At the r2SCAN+D3(BJ) level, LaHTeSe in Pm, monoclinic shows a V/N of 27 A^3/atom. At the PET-MAD-S 1.6 (machine-learned potential) level, PbZn3SeTe3 in Pmm2 shows a V/N of 31 A^3/atom. At the SCAN level, MgSbS2Cl in C2/m shows a V/N of 23 A^3/atom. According to PET-OMat-S (machine-learned potential), KHI2 in I4/mcm, tetragonal (-1.5% (001) biaxial strain) has a V/N of 36 A^3/atom.